DFT results

Cu (110)/SrS (100) stack, lattice match 2 by r2SCAN+rVV10 -> shortest distance across 2.41 Å, interface dipole 2.05 eV
NdSb (100)/Ag2BaSnSe4 (001) stack by r2SCAN+rVV10 -> shortest distance across 2.74 Å, interface dipole -0.979 eV
InSb (110)/Y2Ge2O7 (001) stack, lattice match 3 by r2SCAN+rVV10 -> shortest distance across 2.25 Å
Ba3SiO5 (110)/trigonal SiO2 (10-10) stack by r2SCAN+rVV10 -> shortest distance across 1.61 Å
CoSi2 (111)/MgAl2Se4 (0001) stack by r2SCAN+rVV10 -> shortest distance across 3.48 Å, interface dipole 0.703 eV
hexagonal YSi2 (11-20)/TlInSe2 (100) stack by r2SCAN+rVV10 -> shortest distance across 2.91 Å, interface dipole -0.751 eV
Cu6Sn5 (110)/RbSmS2 (10-11) stack by r2SCAN+rVV10 -> shortest distance across 2.23 Å, interface dipole 1.82 eV
Fm-3m PtIn2(111) on Pnma InSbS3(001) by r2SCAN+rVV10 -> shortest distance across 2.48 Å, interface dipole -0.218 eV
hexagonal C (0001)/Ca3PN (110) stack by r2SCAN+rVV10 -> shortest distance across 2.76 Å, interface dipole 2.04 eV
PtGe2 (110)/Sr3SiO5 (100) stack by r2SCAN+rVV10 -> shortest distance across 1.81 Å, interface dipole 2.67 eV
ScPt3 (100)/TiO2 (100) (P42/mnm) stack by r2SCAN+rVV10 -> shortest distance across 1.99 Å, interface dipole -0.863 eV
Y3Ge5 (010)/Bi2Te2Se (0001) stack by r2SCAN+rVV10 -> shortest distance across 2.77 Å, interface dipole -0.501 eV
ZnTe (100)/Ba2BiSbO6 (01-12) stack, lattice match 3 by r2SCAN+rVV10 -> shortest distance across 1.89 Å
TiN (100)/ZnSnF6 (11-20) stack by r2SCAN+rVV10 -> shortest distance across 1.90 Å, interface dipole -3.19 eV
Na (110)/RbNdS2 (10-14) stack by r2SCAN+rVV10 -> shortest distance across 2.84 Å, interface dipole 0.616 eV
FePt (100)/GdGaO3 (001) stack by r2SCAN+rVV10 -> shortest distance across 1.98 Å, interface dipole 0.0765 eV